According to PBEsol, TiTa2C3 (Immm, no. 71) (on the lattice of HfTa2C3) has a DOS within ~0.2 eV of EF of 0.324 states/eV per atom. According to LDA, sodium hexachlorostannate (P-31m, no. 162) has a theoretical band gap of 2.15 eV. At the r2SCAN+D3(BJ)+SOC level, Cs2LiRhCl6 (P-3m1, no. 164) (remark: doubtful) shows an orientationally averaged effective hole mass (harmonic average) of 4.006 m₀. At the r2SCAN+SOC level, Pd4AuIn (C2/m, no. 12) (at 6 GPa) shows a DOS within ~0.2 eV of EF of 0.405 states/eV per atom.